DFT results

Calculations on SrHfO₃ (perovskite, 8 f.u. cell, 1 La in place of Sr, 1 N in place of O) (lowest-energy configuration found, zero stress, space group Pm) with r²SCAN+rVV10 (remark: not checked against measurements) yield an O-projected weight of the conduction band edge of 0.06.